DFT results

crystal; space group; system; method; remark; result
sapphire (aluminum oxide); -; C atom occupying an O lattice site (C(O)), 1E20 defects/cm3 of charge +4, C shifted off its lattice site (interstitial-like, adjacent vacancy), phonon scattering by carriers not included; PBEsol (partly with r2SCAN force constants) + T-matrix and Boltzmann transport; "the same calculation in r2SCAN missed its lab check on dopants that give free carriers; the defect's scattering is probably a little low"; "lattice thermal conductivity perpendicular to the c axis at 300 K 23.6 W/(m K); lattice thermal conductivity along the c axis at 300 K 23.9 W/(m K)"
clean tungsten (110) surface; -; "HfCl4 adsorbed on a full inhibitor layer of methanethiol (bound by MeSH → CH3S* + ½ H2; 8.1 per nm²), surface cell area 1.48 nm²"; r2SCAN+rVV10; not checked against measurements; non-dissociative adsorption energy (negative if bound) -0.46 eV
amorphous InGaZnO4 quenched at 3 K/ps; -; "O atom (bonded to 1 In, 1 Ga and 2 Zn; 3.14 Å from the defect) at an O vacancy holding two H (charge +2; as one H on metal and a hydroxyl; the missing O was bonded to 2 In, 1 Ga and 1 Zn; nearest metals Ga at 1.9 Å, Zn at 2.1 Å, In at 2.3 Å, In at 2.5 Å and Zn at 3.3 Å)"; LAK on r2SCAN geometries; "such values missed their lab check; a learned potential made the glass"; ¹⁷O QCC (C_Q) -3.30 MHz
the aqueous cleavage of the Si-N bond of Si(OH)3-NHSiH3 (a cluster model of silicon nitride) by NH2O⁻; -; 3 further explicit waters, etchant at 1 mol/L, associative path; ωB97M-V/SMD//B3LYP-D4; this method missed its lab check; electronic energy of the post-reaction complex with respect to the separated reactants -100.9 kJ mol⁻¹
P21/c Hf0.5Zr0.5O2; -; Hf16Zr16O64 SQS supercell, one configuration, matched to the polar phase's (001) plane at -1% biaxial strain, own lowest-energy orientation; r2SCAN+rVV10; -; "effective coordination number of hafnium 6.7; average bond length lav of Hf 2.119 Å; effective coordination number of zirconium 6.7; average bond length lav of Zr 2.130 Å; effective coordination number of oxygen 3.4; average bond length lav of O 2.124 Å"
gaseous MoCl3(OMe)⁻; -; quartet, anion of: trichloro(methoxo)molybdenum; PBE0-D3(BJ)//ωB97X-D3(BJ); the doublet is spin-contaminated, so the true gap may differ much; electronic energy of the doublet relative to the quartet 0.51 eV
β-phase Si3N4(0001) at coverages of 6.0 NH2 nm⁻² and 6.0 NH nm⁻²; -; "reaction N-SiH(NMe2)2* + NH2 → N-Si(NMe2)2* + NH3 (hydrogen abstraction by a radical; following N-H* + SiH(NMe2)3 → N-SiH(NMe2)2* + HNMe2; the grafted Si is bonded to one NH of the surface), cell area 1.50 nm²"; r2SCAN+rVV10; -; "calculated HOMO–LUMO gap of the thin slab before reaction (including surface states) 3.73 eV; calculated thin-slab band gap with surface states for the product surface after any gaseous product has desorbed 2.09 eV"
orthorhombic yttrium tritelluride (YTe3); Cmcm, no. 63; r²SCAN meta-GGA geometry, axes labelled b, c, a from longest to shortest; DFT-r2SCAN; without dispersion, so weakly bound layers or chains may lie too far apart; ⟨vF⟩ 15.3 ×10⁵ m/s